First-principles data

Ga3PAs2 (P3m1) | DFT (PBE) | elastic constant C33: 139.8 GPa | elastic constant C44: 39.00 GPa
hexagonal GaTe (P63/mmc) | DFT (LDA) | elastic constant C33: 37.66 GPa | elastic constant C44: 11.10 GPa | Hill-averaged Poisson ratio: 0.247